First-principles data

* Ni2InSb (space group Pmn21): LDA density of states within about 0.2 eV of the Fermi level 0.358 states/eV per atom
* cubic Ag (space group Im-3m): r2SCAN density of states within about 0.2 eV of the Fermi level 0.266 states/eV per atom, mean Fermi velocity 14.46 10⁵ m/s
* hexagonal ZrMoN$_{2}$ (space group P-6m2), +0.5% (0001) biaxial strain: PBEsol density of states within about 0.2 eV of the Fermi level 0.544 states/eV per atom, mean Fermi velocity 2.748 10⁵ m/s, energy relative to the unstrained cell 0.799 meV/atom, mean in-plane stress, positive in tension 2.220 GPa
* tetragonal InBSb$_{2}$ (space group P-4m2), +1% (100) biaxial strain: PBEsol density of states within about 0.2 eV of the Fermi level 0.150 states/eV per atom, mean Fermi velocity 4.475 10⁵ m/s, energy relative to the unstrained cell 1.566 meV/atom, mean in-plane stress, positive in tension 0.913 GPa
* hexagonal VTaSe$_{4}$ (space group P-6m2), +1.6% equibiaxial strain in (0001), other strain components zero: r2SCAN density of states within about 0.2 eV of the Fermi level 0.497 states/eV per atom, spin polarisation near the Fermi level 19.42 %, largest spin moment on one atom 1.198 μB
* PbSi3C2Ge2 (space group P3m1), at 12 GPa: PBEsol density of states within about 0.2 eV of the Fermi level 0.179 states/eV per atom
* HfTiRuN3 (space group P3m1): r2SCAN density of states within about 0.2 eV of the Fermi level 0.381 states/eV per atom
* ordered W0.5Mo0.5PAs (space group Cm), uniaxial [001] strain of +2%, laterally clamped: AM05 density of states within about 0.2 eV of the Fermi level 0.192 states/eV per atom
* trigonal Ta$_{2}$VCN$_{2}$ (space group P3m1): PBE density of states within about 0.2 eV of the Fermi level 0.486 states/eV per atom
* ZrMo2Cr (space group P2/m): rSCAN density of states within about 0.2 eV of the Fermi level 0.788 states/eV per atom, mean Fermi velocity 4.750 10⁵ m/s
* rhombohedral TaWSi$_{2}$ (space group R-3m): PBE density of states within about 0.2 eV of the Fermi level 0.752 states/eV per atom, mean Fermi velocity 4.541 10⁵ m/s
* hexagonal HfMoN$_{2}$ (space group P-6m2), +1.6% strain along the [1-100] axis, no transverse cell relaxation: r2SCAN density of states within about 0.2 eV of the Fermi level 0.427 states/eV per atom
* tetragonal SiIn (space group I-4m2), P = 1 GPa: PBE density of states within about 0.2 eV of the Fermi level 0.465 states/eV per atom, mean Fermi velocity 10.41 10⁵ m/s
* R8 Ge: r2SCAN density of states within about 0.2 eV of the Fermi level 0.072 states/eV per atom
* cubic BePd (space group Pm-3m), lattice fixed to that of BeNi: PBE density of states within about 0.2 eV of the Fermi level 0.287 states/eV per atom, mean Fermi velocity 6.499 10⁵ m/s
* trigonal TiSe$_{2}$ (space group P-3m1), lattice fixed to that of HfSe$_{2}$: PBE+D3(BJ) (remark: doubtful) density of states within about 0.2 eV of the Fermi level 0.264 states/eV per atom
* tetragonal TiZnGa$_{2}$ (space group P4/mmm), uniaxial strain ε = +0.5% along [001]: PBE density of states within about 0.2 eV of the Fermi level 0.305 states/eV per atom, mean Fermi velocity 6.359 10⁵ m/s, energy relative to the unstrained cell 0.120 meV/atom, uniaxial stress, positive in tension 0.865 GPa
* orthorhombic RuCuAl$_{2}$ (space group Cmme), uniaxial strain ε = +2.4% along [100]: SCAN density of states within about 0.2 eV of the Fermi level 0.498 states/eV per atom
* hexagonal LaAgZn (space group P-6m2): revPBE+D3(BJ) density of states within about 0.2 eV of the Fermi level 0.599 states/eV per atom
* orthorhombic NbTi$_{3}$Si$_{2}$Ge$_{2}$ (space group Pmm2): PBE density of states within about 0.2 eV of the Fermi level 0.541 states/eV per atom
* cubic LuAg$_{2}$In (space group Fm-3m): PBE+SOC density of states within about 0.2 eV of the Fermi level 0.333 states/eV per atom, mean Fermi velocity 7.647 10⁵ m/s
* hexagonal Co$_{2}$Pt$_{2}$TiGe (space group P-6m2): PBE density of states within about 0.2 eV of the Fermi level 0.752 states/eV per atom, spin polarisation near the Fermi level -13.73 %, largest spin moment on one atom 1.219 μB
* AuCd3 (space group Pm-3m), +1.6% biaxial strain in the (001) plane, other dimensions held: PBEsol density of states within about 0.2 eV of the Fermi level 0.304 states/eV per atom, energy relative to the unstrained cell 4.404 meV/atom, mean in-plane stress, positive in tension 2.591 GPa
* orthorhombic Nb$_{2}$F (space group Fmmm): PBE density of states within about 0.2 eV of the Fermi level 0.566 states/eV per atom, mean Fermi velocity 5.237 10⁵ m/s